[DFT (r2SCAN)] CaFe2Si2 (I4/mmm, #139): real part of the dielectric function at 633 nm = 2.3, imaginary part of the dielectric function at 633 nm = 18
[DFT (r2SCAN)] CaIrSn2 (Cmcm, #63): real part of the dielectric function at 633 nm = 3.9, imaginary part of the dielectric function at 633 nm = 15
[DFT (r2SCAN)] LaNi2Cu (R3m): real part of the dielectric function at 633 nm = 1.6, imaginary part of the dielectric function at 633 nm = 19
[DFT (r2SCAN)] Y2MgPt3Si4 (P-4m2, #115): real part of the dielectric function at 633 nm = 1.4, imaginary part of the dielectric function at 633 nm = 13
[DFT (r2SCAN)] YCrIn5 (P4/mmm, #123): real part of the dielectric function at 633 nm = -6.8, imaginary part of the dielectric function at 633 nm = 27
[DFT (r2SCAN)] Li2AgPb (F-43m, #216): real part of the dielectric function at 633 nm = -3.2, imaginary part of the dielectric function at 633 nm = 2.1
[DFT (r2SCAN)] Ir3Ge7 (Im-3m, #229): real part of the dielectric function at 633 nm = 15, imaginary part of the dielectric function at 633 nm = 19
[DFT (r2SCAN)] K4NaU3O12 (Im-3m, #229): real part of the dielectric function at 633 nm = 4.4, imaginary part of the dielectric function at 633 nm = 0.16
[DFT (r2SCAN)] TiTa6Rh (Amm2, #38): real part of the dielectric function at 633 nm = -6.0, imaginary part of the dielectric function at 633 nm = 22
[DFT (r2SCAN)] NdAuSb (P6_3/mmc, #194): real part of the dielectric function at 633 nm = 9.2, imaginary part of the dielectric function at 633 nm = 22
[DFT (r2SCAN)] SrCu4AsP2 (P4/mmm, #123): real part of the dielectric function at 633 nm = 6.6, imaginary part of the dielectric function at 633 nm = 8.8
[DFT (r2SCAN)] Zr4RuIr3 (I4/mmm, #139): real part of the dielectric function at 633 nm = -2.0, imaginary part of the dielectric function at 633 nm = 19
[DFT (r2SCAN)] Sr2ZrIr4Ge3 (P-4m2, #115): real part of the dielectric function at 633 nm = 2.7, imaginary part of the dielectric function at 633 nm = 15
[DFT (r2SCAN)] La2CuGa3 (P-6m2, #187): real part of the dielectric function at 633 nm = -2.0, imaginary part of the dielectric function at 633 nm = 14
[DFT (r2SCAN)] Pt2RhSb (P4/mmm, #123): real part of the dielectric function at 633 nm = 9.6, imaginary part of the dielectric function at 633 nm = 42
[DFT (r2SCAN)] Sr2Pd6AlAs (R-3m): real part of the dielectric function at 633 nm = 0.03, imaginary part of the dielectric function at 633 nm = 16
[DFT (r2SCAN)] Zr2N (P-3m1, #164): real part of the dielectric function at 633 nm = 2.6, imaginary part of the dielectric function at 633 nm = 19
[DFT (r2SCAN)] La3YSn12 (P4/mmm): real part of the dielectric function at 633 nm = -16, imaginary part of the dielectric function at 633 nm = 24
[DFT (r2SCAN)] Sr5Au4Sn (P4/mmm, #123): real part of the dielectric function at 633 nm = -5.4, imaginary part of the dielectric function at 633 nm = 5.2
[DFT (r2SCAN)] CaPd4AlSn2 (R-3m, #166): real part of the dielectric function at 633 nm = -7.0, imaginary part of the dielectric function at 633 nm = 12
[DFT (r2SCAN)] Nb2VRu3 (Pmma): real part of the dielectric function at 633 nm = 7.8, imaginary part of the dielectric function at 633 nm = 39
[DFT (r2SCAN)] ordered PdIn0.25Al0.75 (R-3m, #166): real part of the dielectric function at 633 nm = -6.7, imaginary part of the dielectric function at 633 nm = 1.8
[DFT (r2SCAN)] ScNiRhZn (F-43m, #216): real part of the dielectric function at 633 nm = -2.9, imaginary part of the dielectric function at 633 nm = 15
[DFT (r2SCAN)] Ti3TaAl2C2 (P3m1, #156): real part of the dielectric function at 633 nm = 4.7, imaginary part of the dielectric function at 633 nm = 15